Simulation summary

Within ωB97M-V//ωB97X-D3(BJ), gaseous InCl2(iPr-amd) (name: dichloro(N,N'-diisopropylacetamidinato)indium) is found to have a N 2p contribution to the orbital from which the electron is removed in vertical ionisation of 86 %, a C 2p contribution to the orbital from which the electron is removed in vertical ionisation of 8 % and a r.m.s. radius of the orbital that loses an electron on vertical ionisation of 1.9 angstrom.